First-principles data

When B27 titanium monosilicide is calculated with r²SCAN, the plasma frequency is 2.5 eV, the v_F,rms is 0.38 ×10⁶ m/s, the ω_log is 30 meV, the root-mean-square phonon energy ħω_2 weighted by electron–phonon coupling is 34 meV, the Eliashberg function moment 2∫ω α²F(ω) dω is 140 meV² and the λ-weighted median phonon energy is 29 meV.